Simulation summary

[r2SCAN] amorphous In-Ga oxide (In:Ga = 1:1), O atom (bonded to 3 Ga; 3.58 Å from the defect) at interstitial H (charge +1; as a hydroxyl; nearest metals In at 2.7 Å, In at 2.7 Å, Ga at 2.8 Å, In at 2.8 Å and In at 2.9 Å) (remark: such values missed their lab check; a learned potential made the glass; includes a lasting rearrangement of the glass): quadrupole coupling C_Q of ¹⁷O = 6.02 MHz, field-gradient asymmetry η = 0.58
[transition-state theory on optB88-vdW//r²SCAN+rVV10] clean Ru(0001), reaction [C6H6N]* + Hf(MeCp)2Me(OMe) → Me* + [C6H6N]Hf(MeCp)2(OMe)* (Hf(MeCp)2Me(OMe) = methoxo(methyl)bis(methylcyclopentadienyl)hafnium) at a full inhibitor layer of aniline (bound by aniline → C6H6N* + ½ H2; 1.9 per nm²), 1.57 nm² cell, gas at 10 Pa (remark: not checked against measurements; with estimated vibrations): log10 of the rate constant of the reaction from the adsorbed state in s⁻¹ (250 °C) = 5.0
[RPBE//rev-vdW-DF2] surface reaction CH3NHCCH2_ads → CH2CNHCH2_ads + H_ads on single-crystal Co(0001) (remark: not checked against measurements): reaction energy (each species adsorbed separately) = 0.31 eV
[r²SCAN+rVV10//rev-vdW-DF2] *SiI2OH → *SiI2 + *OH on the Si-terminated (112) facet of tetragonal-phase WSi2 (remark: the same calculation in rev-vdW-DF2 missed its lab check; no saddle, as the path falls straight to the products): energy of the proposed path's top above the adsorbed reactant = 0.08 eV
[HSE06] polar orthorhombic zirconia, point defect C_i (remark: a lower state may be missing; the host's gap may be too narrow; this method missed its lab check): transition level above valence band (+4/+2) = 2.87 eV, transition level below conduction band (+4/+2) = 2.66 eV, transition level above valence band (+2/0) = 3.41 eV, transition level below conduction band (+2/0) = 2.12 eV
[r²SCAN+rVV10] Cu2O(100) with 5.6 bridging OH per nm² (a model of copper's native oxide), reaction O-H* + Ru(tmm)(CO)3 → O-Ru(CO)3(tmm·H)* (Ru(tmm)(CO)3 = tricarbonyl(trimethylenemethane)ruthenium), 1.43 nm² cell (remark: not checked against measurements): reaction energy (from the separated reactants to the adsorbed products) = -0.55 eV
[optB88-vdW//rev-vdW-DF2] the reaction Si2* → 2 Si* on Si-terminated PtSi(011) (axes b < a < c) (remark: the same calculation in rev-vdW-DF2 missed its lab check): activation barrier from the adsorbed reactant = 0.59 eV
[scalar-relativistic r²SCAN] isolated Sr⁰–Sr⁰ atom pair, lowest electronic state found, the interaction energy over the bare nuclei's repulsion (remark: not checked against measurements): screening function (3.5 Å apart) = 4.93e-05, screening function (3.75 Å apart) = 1.73e-05, screening function (4 Å apart) = -1.74e-05